Simulation summary

r²SCAN+D3(BJ) predicts that ordered MoSSe0.5Te0.5 [Cm] (+2% equibiaxial strain in (100), other strain components zero) (remark: without LO-TO splitting) has a top optical phonon of 421 cm-1. r²SCAN predicts that Cl6CsMoNa [P312] ((0001)-plane biaxial strain: +1.2%) has a calculated band gap of 0.27 eV. AM05 gives InPd [Pm-3m] a density of states within about 0.2 eV of the Fermi level of 0.337 states/eV per atom and a mean Fermi velocity of 10.24 10⁵ m/s. TM predicts that Hf3TiO8 [Immm] has a calculated smallest direct gap of 2.687 eV. HSE06 gives AuMoZr2 [Fm-3m] a density of states within about 0.2 eV of the Fermi level of 0.692 states/eV per atom, a mean Fermi velocity of 4.382 10⁵ m/s, a shear modulus (Hill average) of 55.00 GPa, a Young's modulus (Hill average) of 147.9 GPa, an elastic constant C11 of 219.1 GPa and an elastic constant C12 of 127.9 GPa. r²SCAN gives Sr2Nb2O7 [C2/m] a hole mass (harmonic mean over directions) of 1.992 m_e. r²SCAN gives Ag2As2CaLa [P-3m1] (in the unit cell of CaLaPd2As2) a phonon-limited resistivity at 300 K of 91.2 μΩ cm. AM05 gives Au2Cl6SnSr [R-3] (remark: doubtful: it includes the strain energy of another functional's geometry) an energy of formation of -0.94 eV/atom. HSEsol gives Au2CaYZn2 [C2/m] a density of states within about 0.4 eV of the Fermi level of 0.507 states/eV per atom. r²SCAN predicts that LaO4Sr [Cm] ((100)-plane biaxial strain: +0.75%) has a volume of 16.2 Å³/atom. HSE06 gives CuIn2 [Fm-3m] a volume of 21.3 Å³/atom. CHGNet 0.3.0 (machine-learned potential) predicts that YPd2In [P63/mmc] (at 9 GPa) (remark: without LO-TO splitting) has a top optical phonon of 159 cm-1.